DFT results

Task: estimate the r²SCAN+rVV10 result for Hf4CN3(01-15) surface (R-3m).
Answer: workfunction 3.2 eV

Q: What does r²SCAN give for the (211) surface of Y4Rh7As6 (Im-3m)?
A: The workfunction is 3.7 eV.

Q: What does r²SCAN give for AgPSe(011) surface (Pnma)?
A: The workfunction is 5.3 eV.

Q: What does r²SCAN give for FeCoSi(210) surface (Pnma)?
A: The workfunction is 4.7 eV.

Q: What does r²SCAN give for V2RhIr5(112) surface (P4/mmm)?
A: The workfunction is 5.3 eV.

Task: estimate the r²SCAN result for ScRuGa2(001) surface (P21/m).
Answer: workfunction 3.6 eV

Q: What does r²SCAN+rVV10 give for Co2PdNb4Se12(20-1) surface (C2/m) (no spin)?
A: The workfunction is 5.5 eV.

Q: What does r²SCAN give for Sc2RuAl3(21-30) surface (P63/mmc)?
A: The workfunction is 3.8 eV.

Q: What does r²SCAN give for Ca2Zn5Si(150) surface (Cmcm)?
A: The workfunction is 3.6 eV.

Task: estimate the r²SCAN result for Ba7Al4Ge9(130) surface (Fmm2).
Answer: workfunction 3.3 eV

Task: estimate the r²SCAN result for the (110) surface of ScZr4N (C2/c).
Answer: workfunction 3.0 eV

Q: What does r²SCAN give for Ti3MoIr2(01-12) surface (P-3m1)?
A: The workfunction is 3.8 eV.

Task: estimate the r²SCAN result for Mn8CoNi9Al18(10-1) surface (C2/m).
Answer: workfunction 4.5 eV

Task: estimate the PBEsol result for Zr2TiN3(010) surface (Immm).
Answer: workfunction 2.5 eV

Task: estimate the r²SCAN+rVV10 result for the (310) surface of LiSn4Se5 (I4/m).
Answer: workfunction 4.6 eV

Task: estimate the r²SCAN result for Mg5Rh6Ge(100) surface (Immm).
Answer: workfunction 4.3 eV

Task: estimate the r²SCAN result for CaPdHg5(100) surface (P4/mmm).
Answer: workfunction 3.7 eV

Q: What does r²SCAN give for the (210) surface of ThSi (Pnma)?
A: The workfunction is 3.3 eV.

Task: estimate the r²SCAN result for Zr2Ni6Cu(111) surface (C2/m) (no spin).
Answer: workfunction 4.4 eV

Task: estimate the r²SCAN result for the (110) surface of PdCd (P4/mmm).
Answer: workfunction 4.2 eV

Q: What does r²SCAN give for LuRuB2(210) surface (Pnma)?
A: The workfunction is 4.2 eV.

Q: What does r²SCAN give for La2Rh2In(101) surface (C2/c)?
A: The workfunction is 3.1 eV.

Q: What does r²SCAN give for the (113) surface of NbW7 (P4/mmm)?
A: The workfunction is 4.4 eV.

Q: What does r²SCAN give for TbMn2Si2(001) surface (I4/mmm)?
A: The workfunction is 3.2 eV.

Q: What does r²SCAN+rVV10 give for RhAu4(110) surface (I4/m)?
A: The workfunction is 5.2 eV.

Task: estimate the r²SCAN+rVV10 result for C49-titanium disilicide(101) surface.
Answer: workfunction 4.3 eV
As measured, TiSi2 (Fddd) has a work function of 3.95 eV.

Task: estimate the r²SCAN+rVV10 result for Cu2SnTe2Se(100) surface (Imm2).
Answer: workfunction 5.2 eV

Task: estimate the r²SCAN+rVV10 result for the (221) surface of ThReB4 (Cmmm).
Answer: workfunction 3.9 eV

Q: What does r²SCAN give for the (123) surface of Mn5Co6Si (Immm)?
A: The workfunction is 4.5 eV.

Q: What does r²SCAN+rVV10 give for Sc6Pt5(110) surface (Immm)?
A: The workfunction is 3.4 eV.

Q: What does r²SCAN give for the (100) surface of MnFe2Ga3 (Cmmm)?
A: The workfunction is 4.6 eV.

Task: estimate the r²SCAN result for CoNiSi2(011) surface (P21/m) (no spin).
Answer: workfunction 4.5 eV